| crystal | space group | case | theory | result |
|---|---|---|---|---|
| hexagonal Ta4Cr3 | P6/mmm, hexagonal | uniaxial strain ∥ [0001]: +1.2% | PET-OMat-S (machine-learned potential) | lowest optical phonon at the zone centre (negative if imaginary) 93.42 cm⁻¹ |
| rhombohedral In2BiTe | R-3m, rhombohedral | - | DFT-PBEsol | lattice constant a 4.312 Å; lattice constant c 21.94 Å; density 7.984 g/cm³; mean distance to the nearest neighbour 3.088 Å |